Simulation summary

- Zr2Hf3Ir (R-3m): r2SCAN meta-GGA mean density of states in a window of roughly ±0.2 eV centred on EF 0.975 states/eV per atom, free-carrier plasma energy averaged over all directions 3.509 eV, in-plane Drude plasma frequency 3.229 eV, Drude plasma frequency for light polarized along c 4.011 eV, orientationally averaged ρλ figure of merit 14.28 10⁻¹⁶ Ω m², basal-plane resistivity scaling figure of merit (ρ0λ) 15.97 10⁻¹⁶ Ω m²
- hexagonal VZr₂C (P6̄m2): HSE06 hybrid DFT mean density of states in a window of roughly ±0.2 eV centred on EF 0.665 states/eV per atom